Task: estimate the DFT-HSE06 result for MoO<sub>6</sub>TiZr (Pc, monoclinic).
Answer: calculated bandgap 1.3 eV